- Mg3Cd in Fm-3m, on the lattice of Mg3Nd: GGA-PBEsol (remark: without LO-TO splitting) highest zone-center phonon frequency 179 cm⁻¹
- Ti3W2V in P4/mmm: SevenNet-0 (machine-learned potential) (remark: not the ground state; without LO-TO splitting) highest zone-center phonon frequency 263 cm⁻¹